Calculated properties

Ti4C3P (R-3m) was studied in r2SCAN meta-GGA, where its energy of formation equals -1.02 eV per atom. orthorhombic SnCa2 was studied in r2SCAN meta-GGA, where its energy of formation equals -0.77 eV per atom. Within r2SCAN meta-GGA, CdAl4Sb4Te (R3m) is found to have an energy of formation of -0.32 eV per atom. Within r2SCAN meta-GGA, AgMn4Ti5 (P4/mmm, no. 123) (spin-paired calculation) is found to have an energy of formation of -0.06 eV per atom. InCo4Lu (F-43m, no. 216) was studied in r2SCAN meta-GGA, where its energy of formation equals -0.15 eV per atom. MgZrO3 (R-3) was studied in r2SCAN+rVV10, where its energy of formation equals -3.41 eV per atom. ThCu2Ba2Te5 (C2/m, no. 12) was studied in r2SCAN meta-GGA, where its energy of formation equals -1.33 eV per atom. Within r2SCAN meta-GGA, WIn2O6 (P321, no. 150) is found to have an energy of formation of -2.05 eV per atom.